{"compound": "CaCu2Se2", "space_group": "P-3m1", "method": "HISS+SOC", "mean electron mass [m_e]": 0.17}
{"compound": "Be2Hg2STe3", "space_group": "Pmm2", "system": "(001) in-plane biaxial strain of -1%", "method": "GW (G₀W₀@PBE)", "theoretical smallest direct gap [eV]": 0.611}
{"compound": "NaBa2SbO", "space_group": "P4/mmm", "method": "LDA", "energy of formation [eV/atom]": -1.70}
{"compound": "SrCa2Al", "space_group": "P4/mmm", "method": "PET-OMat-S (machine-learned potential)", "elastic constant C44 [GPa]": 16.42, "Poisson's ratio (Hill average)": 0.235, "longitudinal speed of sound in a polycrystal [km/s]": 4.160, "transverse speed of sound in a polycrystal [km/s]": 2.450, "elastic Debye temperature [K]": 243.9}
{"compound": "In4GaAlN6", "space_group": "P3m1", "method": "BLYP", "theoretical band gap [eV]": 0.34}
{"compound": "In4BAs3Sb2", "space_group": "R3m", "method": "PET-OMat-S (machine-learned potential)", "energy of formation [eV/atom]": 0.13}
{"compound": "KNaNb2O6", "space_group": "R3m", "method": "PBEsol", "remark": "doubtful: two programs disagree under PBEsol", "static permittivity": 60.7, "observed": "Na0.5K0.5NbO3 (alloy, perovskite, Amm2): static permittivity = 415 (ceramic, 298 K, sintered with 5 mol% LiF)"}
{"compound": "LaSbS2F2", "space_group": "Pmn2_1", "system": "(001) in-plane biaxial strain of +0.75%", "method": "PBEsol", "remark": "without LO-TO splitting", "top optical phonon [cm-1]": 362}
{"compound": "Sr2SeH2", "space_group": "I4/mmm", "method": "HSE06", "volume [Å³/atom]": 20.3}
{"compound": "PtB2O4", "space_group": "C2/c", "method": "PBEsol", "volume [Å³/atom]": 8.9}
{"compound": "Cu2CdSiTe3S", "space_group": "Cm", "method": "HSE06", "theoretical band gap [eV]": 1.36}
{"compound": "Ti2Pt3", "space_group": "C2/m", "method": "LDA", "remark": "doubtful: it includes the strain energy of another functional's geometry", "energy of formation [eV/atom]": -0.92}
{"compound": "SrNi2B2N", "space_group": "I4/mmm", "method": "SevenNet-0 (machine-learned potential)", "bulk modulus [GPa]": 168}
{"compound": "Ba3SrTa2O9", "space_group": "P-3m1", "system": "(0001) in-plane biaxial strain of -2%", "method": "EV93", "theoretical band gap [eV]": 3.81}
{"compound": "K2C4N4IBr", "space_group": "C2/m", "method": "PBEsol", "energy of formation [eV/atom]": 0.09}
{"compound": "La2N", "space_group": "P-3m1", "method": "PBEsol", "energy of formation [eV/atom]": -0.94}
{"compound": "ditantalum silicide", "space_group": "I4/mcm", "system": "(110) in-plane biaxial strain of +1.2%", "method": "OFR2", "density of states within about 0.2 eV of the Fermi level [states/eV per atom]": 0.550, "energy relative to the unstrained cell [meV/atom]": 5.845, "mean in-plane stress, positive in tension [GPa]": 4.851}
{"compound": "Sr3AgPd2Zn3Ga3", "space_group": "Cm", "method": "PBEsol", "remark": "doubtful: it relaxed to a cell whose proportions differ from the given one's by over 8%", "volume [Å³/atom]": 22.6}
{"compound": "Mo2GaC", "space_group": "R3m", "method": "PBEsol", "elastic Debye temperature [K]": 523.7}
{"compound": "rutile GeO2", "space_group": "P42/mnm", "system": "+2% uniaxial strain along [001], other dimensions held", "method": "Hartree-Fock", "theoretical smallest direct gap [eV]": 13.08, "observed": "unstrained GeO2 (rutile, P42/mnm): band gap = 4.68 eV"}
{"compound": "ScAlWO6", "space_group": "P312", "method": "AK13", "mean electronic relative permittivity": 4.577, "long-wavelength refractive index (mean over directions)": 2.139, "birefringence (extraordinary less ordinary index)": -0.075}
{"compound": "Ta3MoW4", "space_group": "P4/mmm", "method": "HSE06", "lowest optical phonon at the zone centre (negative if imaginary) [cm⁻¹]": 59.86}
{"compound": "In3GaN2As2", "space_group": "Cm", "method": "SevenNet-0 (machine-learned potential)", "energy of formation [eV/atom]": 0.01}
{"compound": "ScInS2", "space_group": "P63/mmc", "system": "-3% biaxial strain in the (0001) plane", "method": "N12", "lowest optical phonon at the zone centre (negative if imaginary) [cm⁻¹]": 27.96}